Computed values

When orthorhombic strontium zirconate (space group Pnma) (temperature: 600) is calculated with HSE06, the κL,c (600 K, BTE, HSE06) is 2.22 W/mK.

We ran HSE06 on SrSm₂O₄ (strontium samarium oxide) (space group Fd3̄m) (temperature: 600) and found that its κL,c (600 K, BTE, HSE06) is 5.59 W/mK.